{"formula": "Mg2Ti3O8", "sg": "P63mc", "xc": "r2SCANh", "ε_inf": 4.32, "lowest zone-center optical phonon frequency [cm^-1]": -81, "max. Gamma-point phonon frequency (incl. LO/TO splitting) [cm^-1]": 788}
{"formula": "Sr2CdO2Cl2", "sg": "C2/m", "xc": "HSEsol", "ε_inf": 3.23, "lowest zone-center optical phonon frequency [cm^-1]": 63, "max. Gamma-point phonon frequency (incl. LO/TO splitting) [cm^-1]": 656}
{"formula": "NaCa3MgFeSi4O14", "sg": "P1", "xc": "HSE06, on the structure from r2SCAN+U", "ε_inf": 2.73}
{"formula": "Mg3MnSe4", "sg": "P-43m", "xc": "HSE06, on the structure from r2SCAN+rVV10", "ε_inf": 4.49}
{"formula": "Ba3Ge2Sb4", "sg": "P21/c", "xc": "r2SCAN meta-GGA", "ε_inf": 12.06}
{"formula": "sillenite-type Bi12TiO20", "xc": "r2SCANh", "ε_inf": 5.39, "lowest zone-center optical phonon frequency [cm^-1]": 42, "max. Gamma-point phonon frequency (incl. LO/TO splitting) [cm^-1]": 733}
{"formula": "ScO2", "sg": "C2/m", "xc": "r2SCAN meta-GGA", "ε_inf": 4.47, "lowest zone-center optical phonon frequency [cm^-1]": 198, "max. Gamma-point phonon frequency (incl. LO/TO splitting) [cm^-1]": 963, "average frequency of the IR-active modes [cm^-1]": 373}
{"formula": "Ba2ZnO3", "sg": "C2/c", "xc": "r2SCAN0", "ε_inf": 3.63, "lowest zone-center optical phonon frequency [cm^-1]": 55, "max. Gamma-point phonon frequency (incl. LO/TO splitting) [cm^-1]": 644}
{"formula": "Cd2ZnS3", "sg": "Imm2", "xc": "r2SCAN meta-GGA", "ε_inf": 5.51, "lowest zone-center optical phonon frequency [cm^-1]": 52, "max. Gamma-point phonon frequency (incl. LO/TO splitting) [cm^-1]": 325, "average frequency of the IR-active modes [cm^-1]": 240}
{"formula": "Bi2Ga4O9", "sg": "Pbam", "xc": "r2SCANh", "ε_inf": 4.09, "lowest zone-center optical phonon frequency [cm^-1]": -20, "max. Gamma-point phonon frequency (incl. LO/TO splitting) [cm^-1]": 892}
{"formula": "Bi4Te3S3", "sg": "R3m", "xc": "r2SCAN meta-GGA", "ε_inf": 16.69}
{"formula": "In2TeO6", "sg": "P321", "xc": "r2SCAN meta-GGA", "ε_inf": 4.01, "lowest zone-center optical phonon frequency [cm^-1]": 101, "max. Gamma-point phonon frequency (incl. LO/TO splitting) [cm^-1]": 769, "average frequency of the IR-active modes [cm^-1]": 206}